First-principles data

La2VIr3Ge4 (P-4m2)
functional: r2SCAN meta-GGA
bulk modulus: 142 GPa

tetragonal Ga1 Mn1 Pt6 (P4/mmm, No. 123)
functional: r2SCAN meta-GGA
interband ε2 (3 eV): 17
interband ε2 (5 eV): 6.0

rhombohedral In1 Te1 (R-3m, No. 166)
functional: r²SCAN+rVV10
field gradient Vzz (In): -11.8 ×10²¹ V/m²
field gradient's asymmetry (In): 0.00
quadrupole coupling size (In): 221 MHz
highest NQR line (In): 36.8 MHz
field gradient Vzz (Te): -12.6 ×10²¹ V/m²
field gradient's asymmetry (Te): 0.00

Li2MnHf2Se6 (C2/m)
functional: r2SCAN meta-GGA
distance to the next valence band of its spin: 0.09 eV

trigonal Ca1 O6 Ru1 Sn1 (P-31c, No. 163)
functional: r2SCAN meta-GGA
states at the Fermi level: 0.45 per eV per atom

monoclinic Mg3 P4 Ru5 (Pm, No. 6)
functional: HSE06 hybrid DFT
calculated band gap: 0.0 eV

CsCl-type LuCd (Pm-3m, No. 221)
functional: r2SCAN meta-GGA
remark: metallic, and in good metals electrons carry most of the heat
electronic thermal conductivity by Wiedemann Franz at 300 K: 47 W/(m K)
bulk over shear modulus: 2.02
longitudinal sound speed: 3.40 km/s
transverse sound speed: 1.85 km/s
mean sound speed: 2.07 km/s
Debye temperature: 213 K
minimum lattice thermal conductivity: 0.47 W/(m K)

tetragonal Ga8 Ir1 Sc2 (P4/mmm, No. 123)
functional: r2SCAN meta-GGA
interband ε2 (3 eV): 17
interband ε2 (5 eV): 8.9